Computed values

MoV<sub>5</sub> [P-3m1]; DFT-HSE06; volume per atom: 13.4 A^3/atom
SnYCsCl<sub>6</sub> [P312], -2.25% equibiaxial strain in (0001); mBEEF; volume per atom: 37.3 A^3/atom
CoReB<sub>2</sub> [Amm2]; DFT-r2SCAN; volume per atom: 8.9 A^3/atom
Ca3Fe2PbO9 [P-3m1]; DFT-r2SCAN; volume per atom: 12.6 A^3/atom